Computed values

LiGdPt4 in F-43m | r2SCAN | ε_1 at 633 nm: -7.8 | optical dielectric constant (imaginary part, 633 nm): 23
Ca2PdPt2 in Immm, orthorhombic | r2SCAN | ε_1 at 633 nm: -1.0 | optical dielectric constant (imaginary part, 633 nm): 9.6
Pd8CuSb2 in Immm | r2SCAN | ε_1 at 633 nm: -6.8 | optical dielectric constant (imaginary part, 633 nm): 19
CuAu2GeTe4 in I-4, tetragonal | r2SCAN+rVV10 | ε_1 at 633 nm: 3.6 | optical dielectric constant (imaginary part, 633 nm): 5.7
Nb2FeAu in P4/mmm, tetragonal | r2SCAN | ε_1 at 633 nm: -4.9 | optical dielectric constant (imaginary part, 633 nm): 22
Ca3Ni2Ge3 in Cmcm | r2SCAN | ε_1 at 633 nm: -2.4 | optical dielectric constant (imaginary part, 633 nm): 14
Pt2Ag7Au2 in C2/m, monoclinic | r2SCAN | ε_1 at 633 nm: -8.6 | optical dielectric constant (imaginary part, 633 nm): 15
Tb2Ni2Sn in P4/mbm, tetragonal | r2SCAN | ε_1 at 633 nm: -3.1 | optical dielectric constant (imaginary part, 633 nm): 19